Calculated properties

According to DFT (PBE), TaWCo₆ (#123) has a density of electronic states g(E) within roughly 0.2 eV on either side of the Fermi level of 0.948 states/eV per atom.
According to DFT (PBE), Bi₄N₃F₃ (#12) (remark: doubtful) has a density of electronic states g(E) within roughly 0.2 eV on either side of the Fermi level of 0.026 states/eV per atom.
At the r2SCAN meta-GGA level, Sr₂RuPbO₆ (#87) shows a density of electronic states g(E) within roughly 0.2 eV on either side of the Fermi level of 0.188 states/eV per atom, a spin polarization P close to the Fermi level of -48.75 % and a highest spin moment of any atom of 1.741 Bohr magnetons.
According to GFN1-xTB (tight binding), NbMoSSe₃ (#156) (+2% [11̄00] uniaxial strain) has a density of electronic states g(E) within roughly 0.2 eV on either side of the Fermi level of 0.789 states/eV per atom, an E_strain of 2.262 meV/atom and a uniaxial stress (+ tensile, − compressive) of 1.883 GPa.
According to r2SCAN meta-GGA, BaSrRuTiO₆ (#216) has a density of electronic states g(E) within roughly 0.2 eV on either side of the Fermi level of 0.216 states/eV per atom, a spin polarization P close to the Fermi level of -100 % and a highest spin moment of any atom of 1.430 Bohr magnetons.
According to r2SCAN meta-GGA, Co₃PtSi₄ (#146) (shear strain of +2.25% between the [112̄0] and [0001] directions) has a density of electronic states g(E) within roughly 0.2 eV on either side of the Fermi level of 0.415 states/eV per atom.
According to RPBE+SOC, LiGaTe₂ (#160) has a density of electronic states g(E) within roughly 0.2 eV on either side of the Fermi level of 0.445 states/eV per atom and a ⟨vF⟩ of 5.339 10⁵ m/s.
At the DFT-LDA level, SiGe (#194) (remark: doubtful) shows a density of electronic states g(E) within roughly 0.2 eV on either side of the Fermi level of 0.343 states/eV per atom.
At the GFN1-xTB (tight binding) level, WZrS₄ (#187) ((0001) in-plane biaxial strain of +3%) (remark: doubtful: it relaxed to a cell whose proportions differ from the given one's by over 8%) shows a density of electronic states g(E) within roughly 0.2 eV on either side of the Fermi level of 0.210 states/eV per atom, an E_strain of 19.64 meV/atom and an average in-plane stress (σxx + σyy)/2 (tensile > 0) of 5.264 GPa.
At the optB88-vdW level, a sheet of TiPBr (+3% uniaxial strain in its plane, at right angles to a shortest lattice vector, other dimensions held) (remark: doubtful) shows a density of electronic states g(E) within roughly 0.2 eV on either side of the Fermi level of 0.152 states/eV per atom.
According to WC, TiWN₂ (#166) has a density of electronic states g(E) within roughly 0.2 eV on either side of the Fermi level of 0.517 states/eV per atom and a ⟨vF⟩ of 6.089 10⁵ m/s.
According to r2SCAN+rVV10, ZrMoTe4 (P2/m) has a density of electronic states g(E) within roughly 0.2 eV on either side of the Fermi level of 0.675 states/eV per atom.
At the DFT (PBE) level, TaNbN (#129) ((110) in-plane biaxial strain of -2%) shows a density of electronic states g(E) within roughly 0.2 eV on either side of the Fermi level of 0.496 states/eV per atom.
According to r2SCAN+rVV10, PtTe (R-3m) (+2% biaxial strain in the (0001) plane) has a density of electronic states g(E) within roughly 0.2 eV on either side of the Fermi level of 0.471 states/eV per atom and a ⟨vF⟩ of 8.252 10⁵ m/s.
According to SCAN, Cu2AuAl (F-43m) has a density of electronic states g(E) within roughly 0.2 eV on either side of the Fermi level of 0.249 states/eV per atom and a ⟨vF⟩ of 12.71 10⁵ m/s.
According to DFT (PBEsol), LaYCuS₄ (#107) (at 15 gigapascals) has a density of electronic states g(E) within roughly 0.2 eV on either side of the Fermi level of 0.172 states/eV per atom.
At the DFT (PBEsol) level, PtNi3Ge4 (R3) shows a density of electronic states g(E) within roughly 0.2 eV on either side of the Fermi level of 0.399 states/eV per atom.
According to LDA (VWN), ZrTi₂N₃ (#139) ((001) in-plane biaxial strain of -1%) has a density of electronic states g(E) within roughly 0.2 eV on either side of the Fermi level of 0.377 states/eV per atom.
At the r2SCAN meta-GGA level, CaMgHf₂P₄ (#123) shows a density of electronic states g(E) within roughly 0.2 eV on either side of the Fermi level of 0.193 states/eV per atom, a G_VRH of 67.24 GPa, an isotropic Young's modulus in the Voigt–Reuss–Hill (VRH) scheme of 165.8 GPa, an elastic modulus C11 of 226.6 GPa, an elastic modulus C12 of 35.18 GPa and an elastic modulus C13 of 38.83 GPa.
According to DFT (PBEsol), Ti₂NbCN₂ (#44) (in the unit cell of Ti₂HfCN₂) has a density of electronic states g(E) within roughly 0.2 eV on either side of the Fermi level of 0.383 states/eV per atom.
According to r2SCAN+SOC, ZrTi₃Si₃Ge (#6) has a density of electronic states g(E) within roughly 0.2 eV on either side of the Fermi level of 0.338 states/eV per atom.
At the revTPSS level, KCuNbN₂ (#115) shows a density of electronic states g(E) within roughly 0.2 eV on either side of the Fermi level of 0.524 states/eV per atom.
At the DFT (PBE) level, γ-Nb₄N₃ ((110) in-plane biaxial strain of +1.5%) shows a density of electronic states g(E) within roughly 0.2 eV on either side of the Fermi level of 0.420 states/eV per atom, an E_strain of 8.216 meV/atom and an average in-plane stress (σxx + σyy)/2 (tensile > 0) of 7.227 GPa.
According to revTPSS, CoPdNi (#156) has a density of electronic states g(E) within roughly 0.2 eV on either side of the Fermi level of 1.150 states/eV per atom, a ⟨vF⟩ of 3.191 10⁵ m/s, a spin polarization P close to the Fermi level of -70.94 % and a highest spin moment of any atom of 1.858 Bohr magnetons.